Computed values

According to DFT (PBEsol), Sn1 V1 [R-3m] (at the lattice parameters of SiSn) has a frequency of the lowest Γ-point optical mode (negative values denote imaginary frequencies) of -115.6 cm^-1.
According to r2SCAN meta-GGA, Pb2Hg2ZnS5 [I-4m2] has a formation enthalpy of -0.43 eV atom⁻¹.
According to r2SCAN meta-GGA, Ag3 Au2 [Immm] (remark: without LO-TO splitting) has a highest Γ-point phonon frequency of 149 cm^-1.
According to HISS+SOC, Be1 Cd1 Se2 [Pmn21] has a frequency of the lowest Γ-point optical mode (negative values denote imaginary frequencies) of 45.32 cm^-1.
At the SCAN+rVV10 level, In3B2P4Sb [R3m] shows an average DOS within approximately ±0.2 eV of the Fermi level of 0.212 states/eV per atom.
At the PBEsol+SOC level, B2 Cr1 Fe1 [Amm2] shows a net spin moment of 0.55 μ_B/atom.
According to MACE-MPA-0 (machine-learned potential), ordered Zr2As0.5P0.5 [Imma] has a Hill shear modulus of 67.36 GPa, a polycrystalline Young's modulus (Hill) of 176.9 GPa, a highest Gamma-point phonon wavenumber of the calculated cell of 305.0 cm^-1, an enthalpy of mixing ΔH_mix from the P4/nmm end members Zr2As and Zr2P of 14.02 meV per atom, a Voigt-Reuss-Hill Poisson ratio ν_VRH of 0.313 and a longitudinal wave speed c_L in a polycrystal of 5.948 km s⁻¹.
At the DFT (PBEsol) level, Al1 In2 P2 Sb2 Ti1 [P1] shows a net spin moment of 0.11 μ_B/atom.
According to SevenNet-l3i5 (machine-learned potential), SnFe3Ge2 [P6/mmm] (-0.5% uniaxial strain along [11-20]) has a strain energy per atom of 0.157 meV per atom and a uniaxial tensile stress (negative in compression) of -0.674 GPa.
According to HSE06+D3(BJ), vulcanite copper(II) telluride ((001)-plane biaxial strain: +3%) (remark: without LO-TO splitting) has a highest Γ-point phonon frequency of 198 cm^-1.
According to DFT-LDA, Mg2Ge2AsP3 [C2] has a calculated energy band gap of 1.41 eV.
According to SevenNet-l3i5 (machine-learned potential), CaMnSi2O6 [R-3] (remark: without LO-TO splitting) has a highest Γ-point phonon frequency of 1062 cm^-1.
At the HSE06+D3(BJ) level, Ge1 Hf2 S4 Se2 [Cm] (under uniaxial strain of -0.5% in the [010] direction) shows a frequency of the lowest Γ-point optical mode (negative values denote imaginary frequencies) of 55.96 cm^-1.
At the GFN1-xTB (tight binding) level, In3 N4 Ti1 [Pm] shows an incompressibility of 88 GPa.
At the DFT-LDA level, ordered CdS0.5Te0.5 [R-3m] (under 2 GPa pressure) shows an average DOS within approximately ±0.2 eV of the Fermi level of 0.252 states/eV per atom and an avg. Fermi velocity v_F of 5.902 10⁵ m/s.
At the HSE06 hybrid DFT level, Ag1 Pt1 Ru1 Ti1 [Pmmm] (remark: doubtful: it includes the strain energy of another functional's geometry) shows a formation enthalpy of -0.33 eV atom⁻¹.